{"formula": "ReWNbTa", "sg": "F-43m", "xc": "r²SCAN", "energy of formation [eV/atom]": -0.3}
{"formula": "Al3InSb4", "sg": "P3m1", "xc": "r²SCAN", "density [g/cm³]": 4.60, "cohesive energy [eV/atom]": 3.16}
{"formula": "GaInK2SeS3", "sg": "C2/c", "xc": "r²SCAN", "energy of formation [eV/atom]": -1.2}
{"formula": "La3Sc2Ga3O12 garnet", "xc": "r²SCAN", "net moment [μB/atom]": 0.0}
{"formula": "Al12Ti", "sg": "R-3", "xc": "r²SCAN", "bulk modulus [GPa]": 98}
{"formula": "Zn27Se26", "sg": "F-43m", "case": "(110) face", "xc": "r²SCAN", "surface energy [J/m2]": 0.4}
{"formula": "MgSrO2", "sg": "Pnma", "case": "(101) face", "xc": "r²SCAN", "surface energy [J/m2]": 1.1}
{"formula": "LiTl11Sr12Br24Cl12", "sg": "Cm", "xc": "r²SCAN+rVV10", "net moment [μB/atom]": 0.0}
{"formula": "TcCuO4", "sg": "Fd-3m", "xc": "r²SCAN+U+rVV10", "density [g/cm³]": 4.77, "energy above competing phases [meV/atom]": 44}
{"formula": "CaSc7V7O32S", "sg": "I222", "case": "(010) face", "xc": "r²SCAN", "surface energy [J/m2]": 0.8}
{"formula": "Ti2LuN2", "sg": "Immm", "case": "(103) face", "xc": "PBEsol", "work function [eV]": 3.1}
{"formula": "Li2HoYTe4", "sg": "P-3m1", "xc": "HSE06", "remark": "4f levels left out", "calculated band gap [eV]": 1.5}
{"formula": "Cd2MgCaS4", "sg": "Pc", "case": "(010) face", "xc": "r²SCAN", "surface energy [J/m2]": 0.4}
{"formula": "RbAgTe", "sg": "Pmma", "xc": "r²SCAN", "shear modulus [GPa]": 7, "Young's modulus [GPa]": 19}
{"formula": "Cu4Hf8NaSi8P4Te2Se2Cl", "sg": "I4/mmm", "xc": "r²SCAN+rVV10", "energy of formation [eV/atom]": -0.9}
{"formula": "Ta10As3Se2", "sg": "Cmme", "xc": "r²SCAN", "bulk modulus [GPa]": 74}